First-principles data

crystal  symmetry  functional  result
CsAg$_{5}$Te$_{3}$  P4$_{2}$/mnm, no. 136  r2SCAN+rVV10 shifted to the HSE06 gap  refractive index at 589 nm (across c) 3.50; refractive index at 589 nm (along c) 3.29
C12H8Cu2N4S3  P2/c  r2SCAN+rVV10 shifted to the HSE06 gap  refractive index at 589 nm (at 44° from c) 1.80; refractive index at 589 nm (at 29° from a) 2.20; refractive index at 589 nm (along b) 2.26